Computed values

## non-crystalline Al2SiO5, one Kr atom
r²SCAN on r²SCAN+rVV10 geometries results
remark: not checked against measurements; a learned potential made the glass; in some cells counted from a lower form of the glass, or one of the path's saddles is unconfirmed, so the barrier may be too low
barrier to diffusion (highest point of the easiest path through the glass, relative to the lowest site, median over 5 cells): 3.53 eV

## non-crystalline Nb2O5, one triplet O2 molecule, at one cell's bottleneck, in a ring of 8 Nb and 8 O atoms, centred 1.94 Å from the nearest atom of the undisturbed glass, closest contact O to O 2.37 Å
r²SCAN on r²SCAN+rVV10 geometries results
remark: not checked against measurements; a learned potential made the glass; bonds of the glass change; the search can miss sites where the gas takes an electron or reacts; a lower path may be missing; counted from a lower form of the glass
barrier to diffusion (highest point of the easiest path through the glass, relative to the lowest site): 1.97 eV

## non-crystalline ZnSnO3, one H2 molecule, at the bottleneck of one simulation cell, centered 1.66 Å from the nearest atom of the unperturbed glass, shortest guest–host contact H···O 1.68 Å
r²SCAN on r²SCAN+rVV10 geometries results
remark: not checked against measurements; a learned potential made the glass; for the intact gas, which may also react with the glass; the gas reacts beyond the saddle; the energy may include a settling of the glass; a lower path may be missing; a lower site may be missing
barrier to diffusion (highest point of the easiest path through the glass, relative to the lowest site): 1.45 eV